Formula, Symmetry, Functional, Result
YHI2, R3m, r²SCAN+rVV10, 4d orbital population per Y atom (occupied states) 2.0; 1s orbital population per H atom (occupied states) 1.2; occupied H 1s band center relative to the valence band maximum -2.64 eV; 5p orbital population per I atom (occupied states) 5.2; occupied I 5p band center relative to the valence band maximum -1.95 eV
MgZr3N, Cmcm, DFT-r2SCAN, unscreened free-electron (Drude) plasma energy 2.91 eV; lowest principal unscreened plasma frequency 1.90 eV; first (lowest) plasmon energy 14.89 eV; −Re(ε)/Im(ε) at a wavelength of 633 nm 0.11; total solar absorptance of an opaque surface 46 %; light transmittance τv of a 10 nm layer 27 %
TiGaAl, Cmcm, DFT-r2SCAN, maximum ρλ over the transport axes 22.8 ×10⁻¹⁶ Ω m²
Ag3AsSe4, P-43m, r²SCAN+rVV10, barycentre of the filled part of the Se 4p band referenced to the Fermi energy -3.07 eV
PdPtTe3, R-3, r²SCAN+rVV10, average volume of palladium atoms by Bader partitioning 18.8 Å³; average volume of platinum atoms by Bader partitioning 21.2 Å³; average volume of tellurium atoms by Bader partitioning 27.8 Å³
HfNbN, P4/nmm, DFT-r2SCAN, unscreened free-electron (Drude) plasma energy 4.56 eV; lowest principal unscreened plasma frequency 4.33 eV; first (lowest) plasmon energy 15.47 eV; −Re(ε)/Im(ε) at a wavelength of 633 nm 0.67; total solar absorptance of an opaque surface 40 %; light transmittance τv of a 10 nm layer 42 %
GaTaO4, I4_1md, DFT-r2SCAN, bulk modulus B0 233 GPa
Ta3V8W, P3m1, DFT-r2SCAN, DOS at the Fermi level (SOC included) 0.55 per eV per atom; cohesive energy with SOC 5.72 eV/atom
Ba4PtAg, P4/mmm, DFT-r2SCAN, imaginary part of the interband dielectric function at 3 eV 4.2; imaginary part of the interband dielectric function at 5 eV 3.1
Y2FeAlC, P4/mmm, DFT-r2SCAN, unscreened free-electron (Drude) plasma energy 3.22 eV; lowest principal unscreened plasma frequency 2.30 eV; first (lowest) plasmon energy 14.45 eV; total solar absorptance of an opaque surface 48 %; light transmittance τv of a 10 nm layer 21 %; width of the energy range where the principal components of Re ε differ in sign 0.00 eV
Na3Tl2NbSe6, C2/m, r²SCAN+rVV10, enthalpy of formation -0.87 eV/atom
Gd2Si2O7, P2_1/c, DFT-r2SCAN, elastic constant C11 174 GPa; elastic constant C12 112 GPa; elastic constant C13 99.7 GPa; elastic constant C22 263 GPa; elastic constant C23 95.6 GPa; elastic constant C33 205 GPa
BaMgInAl2, Imm2, DFT-r2SCAN, abs(CQ) for Mg 5.85 MHz; highest nuclear quadrupole resonance frequency of magnesium 1.72 MHz; principal EFG component Vzz at the In site 3.38 ×10²¹ V/m²; indium electric field gradient (EFG) asymmetry parameter 0.49; abs(CQ) for In 63.0 MHz; highest nuclear quadrupole resonance frequency of indium 10.3 MHz
Zr3Cu2Al, P4/mmm, DFT-r2SCAN, Zr–Cu nearest-neighbor distance 2.77 Å; Zr–Al nearest-neighbor distance 2.97 Å
PdPtZn6, Fmmm, DFT-r2SCAN, Re(ε) at 633 nm -17; imaginary permittivity ε″ at 633 nm 14
Ta6Mn5Ru, Immm, DFT-r2SCAN, Re(ε) at 633 nm 22; imaginary permittivity ε″ at 633 nm 34